Computed values

Compound & Case & Theory & Remark & Al Bader charge (ground state) [e] & net Bader charge of the core-ionized aluminum atom, core-hole charge included [e] \\
\hline
bare amorphous Al2O3 & surface Al atom (bonded to 3 O, and to C of the adsorbate; 0.2 Å below the adsorbate-free surface's top heavy atom) beside reacted AlMe3 (split into C2H6Al (on Al and O) and CH3 (on Al)), coverage 0.90 per nm² & r2SCAN on r2SCAN+rVV10 geometries & one small patch, and a learned potential made the glass; other products may be lower & 2.46 & 2.82 \\